First-principles data

crystal	case	theory	mean coordination bond length ⟨Mn–O_lig⟩ [Å]	mean Mn–O(H2O) bond length [Å]	H-bond count with outer waters (solute as donor)	number of HOH···solute hydrogen bonds from the outer waters
aqueous species Mn(H$_{3}$SiO$_{4}$)(H$_{2}$O)$_{5}$²⁺	octahedral, quintet, ligand bound by 1 O, protonated at O ×3; ligand, in any protonation state: silicate	B3LYP-D4/C-PCM with 12 explicit outer waters	1.815	2.091	10	2